Simulation summary

We ran r2SCAN+rVV10 on AgH3F6 (P-1) and found that its Bader partial charge averaged over Ag sites is 1.60 e, its Bader partial charge averaged over H sites is 0.76 e and its Bader partial charge averaged over F sites is -0.65 e. When monoclinic SrAsS$_3$ (P2$_1$/c) is calculated with r2SCAN+rVV10, the m*$_{DOS}$ (electrons) is 2.6 m_0, the N$_c$ at 300 K is 1.1e+20 per cm³, the energy separation to the next conduction band is 0.13 eV, the effective mass (holes) is 2.4 m_0, the density of states effective mass of holes is 5.2 m_0 and the valence band effective density of states N$_v$ at 300 K is 3e+20 per cm³. When tetragonal Y$_5$SnS$_4$ (I4/m) is calculated with r²SCAN, the bare plasma frequency ω$_{pl}$ is 4.38 eV, the rms Fermi velocity ⟨v_F²⟩^(1/2) is 6.96 ×10⁵ m/s, the λ × ρ$_0$ is 18.7 ×10⁻¹⁶ Ω m², the lowest Drude plasma frequency is 4.17 eV, the plasma frequency along the direction where it is highest is 4.78 eV and the product of bulk resistivity and mean free path (ρ$_{0λ}$) along the optimal axis is 15.5 ×10⁻¹⁶ Ω m². We ran r²SCAN on cubic ZrRhCu$_4$ (F$\bar{4}$3m) and found that its imaginary dielectric function ε$_2$ (interband only) at 3 eV is 11 and its imaginary dielectric function ε$_2$ (interband only) at 5 eV is 7.1. When monoclinic NaSr$_2$SbBr$_8$ (P2/m) is calculated with r2SCAN+rVV10, the number of electrons in occupied 5s states per Sb atom is 2.0, the occupied Sb 5s band center relative to the valence band maximum is -7.50 eV, the number of electrons in occupied 5p states per Sb atom is 2.1, the number of electrons in occupied 4p states per Br atom is 5.6 and the occupied Br 4p band center relative to the valence band maximum is -1.66 eV. When monoclinic Rb$_3$Tb$_2$YO$_6$ (C2/m) is calculated with r²SCAN, the hole effective mass at 4° from the a axis is 1.9 m_0, the m*$_h$,b is 2.2 m_0 and the hole effective mass at 4° from the normal to the ab plane is 3.5 m_0. When rhombohedral Li$_3$Pa$_3$VSe$_8$ (R$\bar{3}$m) is calculated with r²SCAN, the electronic density of states at the Fermi level N(E$_F$) is 0.49 per eV per atom. When monoclinic MnNbSe$_4$ (C2/m) is calculated with r2SCAN+rVV10, the bulk modulus B is 36 GPa. We ran r²SCAN on orthorhombic HfCu$_6$Zn$_5$ (Cmmm) and found that its average QTAIM atomic volume of Hf is 13.5 Å³, its average QTAIM atomic volume of Cu is 13.5 Å³ and its average QTAIM atomic volume of Zn is 12.8 Å³. We ran r²SCAN on Mg5NpN5 (C2/m) and found that its ΔE to next VB (same spin) is 1.19 eV. We ran r²SCAN on orthorhombic Hf$_8$NiIr$_3$ (C222) and found that its product of resistivity and electron mean free path along the least favourable axis is 21.5 ×10⁻¹⁶ Ω m². We ran r²SCAN on tetragonal LaIn$_2$Pb (P4/mmm) and found that its calculated E$_{gap}$ is 0.0 eV.